First-principles data

SevenNet-0+D3(BJ) (machine-learned potential) predicts that S4Se3Zn7 (R3m) (R3m ordering, 29% unlike pairs) has an energy per atom referenced to the R3m-ordered phase with 14% unlike pairs of 0.391 meV atom⁻¹.